CuHfRhSi2 (F222) was studied in PBEsol+DMFT, where its highest long-lived on-site d-electron moment in the paramagnetic (PM) phase equals 0.040 μB, its largest instantaneous d-shell magnetic moment equals 1.126 μB and its quasiparticle mass enhancement 1/Z equals 1.025.
ordered Sn2Se1.5S1.5 (P2/m) was studied in optPBE-vdW, where its E_form equals -0.43 eV/atom.
InN6Sc3Y2 (P3m1) was studied in PBEsol, where its CBM effective mass equals 0.31 m_0.
NbF4 (I4/mmm) was studied in rVV10 (remark: doubtful: it relaxed to a cell whose proportions differ from the given one's by over 8%), where its theoretical Eg equals 0.00 eV.
AgBaBiSe3 (P2_1/m) was studied in PBEsol+D3 (remark: doubtful: it includes the strain energy of another functional's geometry), where its E_form equals -0.87 eV/atom.
cobalt(II) oxide (CoO) (P4_2/mmc) was studied in PBEsol, where its total magnetic moment per atom equals 0.24 Bohr magnetons per atom.
zirconium disulfide (ZrS2) (Fd-3m) was studied in SCAN (remark: doubtful: it includes the strain energy of another functional's geometry), where its E_form equals -1.80 eV/atom. Experimentally, ZrS2 (trigonal, P-3m1) has a formation enthalpy of -569 kJ/mol.
ordered SnS0.25Se1.75 (P3m1) was studied in r2SCAN+D3(BJ), where its CBM effective mass equals 0.35 m_0.
Within LC-ωPBE, GaIrTiZn (F-43m) (on the lattice of MgTiIrGa) is found to have a theoretical Eg (direct) of 5.187 eV.
Sc2AsPSe8 (P1) was studied in rVV10, where its wavenumber of the lowest-lying optical phonon at the Brillouin zone centre (negative if imaginary) equals 37.17 cm-1.
Within r²SCAN, Ta2NiIrPt2Zn2 (C222) is found to have a lattice parameter a of 5.624 angstrom, a lattice constant b of 7.391 angstrom, a unit-cell parameter c of 5.629 angstrom, a D_calc of 16.09 g cm⁻³, a mean nearest-neighbour (NN) spacing of 2.698 angstrom and a distance from platinum to the closest atom in its first coordination shell of 2.688 angstrom.
Within LDA, NScZr2 (Cmmm) is found to have an E_form of -1.12 eV/atom.
Within PBEsol, CeTeCl (P4/nmm) is found to have a lattice parameter a of 4.406 angstrom, a unit-cell parameter c of 8.136 angstrom, a D_calc of 6.374 g cm⁻³ and a mean nearest-neighbour (NN) spacing of 3.039 angstrom.
Al5NbRuTi (P4/mmm) was studied in r2SCAN+rVV10, where its theoretical Eg equals 0.00 eV.
LaMg2Zn2 (I4/mmm) was studied in PET-MAD-S 1.6 (machine-learned potential) (remark: without LO-TO splitting), where its top zone-centre optical mode equals 273 cm-1.
Within BLYP, SrScInO4 (Cmc21) (remark: doubtful: it includes the strain energy of another functional's geometry) is found to have a formation energy referenced to the Cmcm phases of SrSc2O4 and SrIn2O4 of 15.70 meV atom⁻¹.